Simulation summary

| Compound | System | Functional | Remark | log10(k<sub>des</sub>/s⁻¹) at 200 °C | log10(k<sub>des</sub>/s⁻¹) at 300 °C | log10(k<sub>des</sub>/s⁻¹) at 400 °C |
|---|---|---|---|---|---|---|
| SiH2F2 adsorbed on Ni-terminated δ-Ni2Si(100) (axes b < a < c) | - | detailed balance with unit sticking on r2SCAN+rVV10//rev-vdW-DF2 | the same calculation in rev-vdW-DF2 missed its lab check on binding energies | -5.7 | -1.8 | 0.9 |
| CH<sub>3</sub>C(CH<sub>2</sub>)CH<sub>3</sub> adsorbed on the W(110) surface | - | detailed balance with unit sticking on r2SCAN+rVV10//rev-vdW-DF2 | the same calculation in rev-vdW-DF2 missed its lab check on binding energies | -3.9 | -0.1 | 2.5 |
| AlI3 adsorbed on Al/Ir-terminated IrAl(110) | - | detailed balance with unit sticking on rev-vdW-DF2 | this method missed its lab check on binding energies | -16.5 | -10.7 | -6.6 |
| cyclo[CH2CH2CH2CH2CHCH] adsorbed on Ir(211) | - | detailed balance with unit sticking on rev-vdW-DF2 | this method missed its lab check on binding energies | -4.7 | -0.9 | 1.8 |
| Si-terminated PtSi(011) slab (axes b < a < c) carrying adsorbed SiCl<sub>2</sub>F<sub>2</sub> | - | detailed balance with unit sticking on rev-vdW-DF2 | this method missed its lab check on binding energies | 13.2 | 13.6 | 13.8 |
| CH<sub>3</sub>/θ-CuAl<sub>2</sub>(001) (Al-terminated) | - | detailed balance with unit sticking on RPBE//rev-vdW-DF2 | the same calculation in rev-vdW-DF2 missed its lab check on binding energies | -4.1 | -0.8 | 1.6 |
| CH3I adsorbed on Si-terminated hexagonal MoSi2(10-11) | - | detailed balance with unit sticking on r2SCAN+rVV10//rev-vdW-DF2 | the same calculation in rev-vdW-DF2 missed its lab check on binding energies | 9.9 | 10.7 | 11.2 |
| MeCpH adsorbed on Sc/Si-terminated ScSi(010) (axes c < a < b) | MeCpH: 1-methylcyclopentadiene | detailed balance with unit sticking on optB88-vdW//rev-vdW-DF2 | the same calculation in rev-vdW-DF2 missed its lab check on binding energies | 1.5 | 4.4 | 6.4 |
| CF<sub>2</sub>O adsorbed on the Co(0001) surface | - | detailed balance with unit sticking on r2SCAN+rVV10//rev-vdW-DF2 | the same calculation in rev-vdW-DF2 missed its lab check on binding energies | 10.8 | 11.8 | 12.5 |
| SiBr<sub>2</sub> adsorbed on the Mo(110) surface | - | detailed balance with unit sticking on optB88-vdW//rev-vdW-DF2 | the same calculation in rev-vdW-DF2 missed its lab check on binding energies; some starts fell apart, so it may be short-lived | -16.7 | -10.9 | -6.9 |
| Al(CH3)3 adsorbed on Al/Rh-terminated RhAl(110) | - | detailed balance with unit sticking on rev-vdW-DF2 | this method missed its lab check on binding energies | 2.9 | 5.4 | 7.2 |
| AlI3 adsorbed on Al-terminated Al3Ti(110) | - | detailed balance with unit sticking on r2SCAN+rVV10//rev-vdW-DF2 | the same calculation in rev-vdW-DF2 missed its lab check on binding energies; some starts fell apart, so it may be short-lived | -8.6 | -4.2 | -1.1 |
| SiCl<sub>3</sub>CH<sub>3</sub> on the Si-terminated (110) surface of Mo<sub>3</sub>Si | - | detailed balance with unit sticking on rev-vdW-DF2 | this method missed its lab check on binding energies | 11.6 | 12.3 | 12.8 |
| cyclo-CH<sub>2</sub>CH<sub>2</sub>CH<sub>2</sub>CH<sub>2</sub>CHCH adsorbed on Ru(10-11) | - | detailed balance with unit sticking on rev-vdW-DF2 | this method missed its lab check on binding energies | -1.1 | 2.1 | 4.3 |
| SiFI3 adsorbed on Si-terminated IrSi(011) (axes b < a < c) | - | detailed balance with unit sticking on optB88-vdW//rev-vdW-DF2 | the same calculation in rev-vdW-DF2 missed its lab check on binding energies; some starts fell apart, so it may be short-lived | 8.1 | 9.6 | 10.6 |
| CH<sub>3</sub>I on the Si-terminated (111) surface of CoSi<sub>2</sub> | - | detailed balance with unit sticking on r2SCAN+rVV10//rev-vdW-DF2 | the same calculation in rev-vdW-DF2 missed its lab check on binding energies | 8.7 | 9.8 | 10.5 |
| cyclo[CH2CH2CH2CH2CH2CH2CHCH] adsorbed on Rh(211) | - | detailed balance with unit sticking on rev-vdW-DF2 | this method missed its lab check on binding energies | -4.0 | -0.2 | 2.4 |
| SiF<sub>2</sub> on the Si-terminated (111) surface of NiSi<sub>2</sub> | - | detailed balance with unit sticking on optB88-vdW//rev-vdW-DF2 | the same calculation in rev-vdW-DF2 missed its lab check on binding energies | 2.3 | 4.8 | 6.5 |
| CH<sub>3</sub>NHCH<sub>2</sub>CH<sub>2</sub>N(CH<sub>3</sub>)CH<sub>3</sub> adsorbed on the Ni/Si-terminated NiSi(111) surface | - | detailed balance with unit sticking on r2SCAN+rVV10//rev-vdW-DF2 | the same calculation in rev-vdW-DF2 missed its lab check on binding energies | -1.6 | 2.1 | 4.7 |
| CH3CH2OH adsorbed on Ni(111) | - | detailed balance with unit sticking on r2SCAN+rVV10//rev-vdW-DF2 | the same calculation in rev-vdW-DF2 missed its lab check on binding energies | 8.0 | 9.4 | 10.3 |
| CH<sub>3</sub>OH on the Al-terminated (110) surface of Al<sub>3</sub>Ta | - | detailed balance with unit sticking on r2SCAN+rVV10//rev-vdW-DF2 | the same calculation in rev-vdW-DF2 missed its lab check on binding energies | 8.0 | 9.3 | 10.2 |
| Si-terminated C49-TiSi<sub>2</sub>(021) slab (cell edges a < c < b) with adsorbed SiBr<sub>3</sub>N(CH<sub>3</sub>)<sub>2</sub> | - | detailed balance with unit sticking on r2SCAN+rVV10//rev-vdW-DF2 | the same calculation in rev-vdW-DF2 missed its lab check on binding energies | 11.0 | 12.2 | 13.0 |
| cyclo-C(CH<sub>3</sub>)CH<sub>2</sub>CH<sub>2</sub>CH<sub>2</sub>CH adsorbed on Pt(111) | - | detailed balance with unit sticking on r2SCAN+rVV10//rev-vdW-DF2 | the same calculation in rev-vdW-DF2 missed its lab check on binding energies | -1.9 | 1.6 | 4.1 |
| Al(C<sub>2</sub>H<sub>5</sub>)<sub>2</sub>Cl adsorbed on the Al/Ni-terminated NiAl(110) surface | - | detailed balance with unit sticking on rev-vdW-DF2 | this method missed its lab check on binding energies | 3.9 | 6.3 | 7.9 |